Simulation summary

## SrAg2SnSi [I4mm]
r²SCAN results
second-order elastic constant C33: 106.7 GPa
second-order elastic constant C44: 35.79 GPa
Poisson's ratio (Hill): 0.291
speed of sound (longitudinal, polycrystalline): 4.085 km/s
aggregate shear-wave velocity VS: 2.216 km/s
elastic Debye temperature θD: 259.6 K